| Compound | System | Theory | Remark | E$_{slab}$+ads − E$_{slab}$ − E$_{ads}$,free [eV] |
|---|---|---|---|---|
| EtSH adsorbed on aminated monoclinic HfO2(001), with 3.8 bridging NH2 and 3.8 bridging OH per nm² | coverage 0.95 per nm², intact | ωB97M-V//r2SCAN+rVV10 | not checked against measurements; the surface is metastable, as it has a lower form | -0.75 |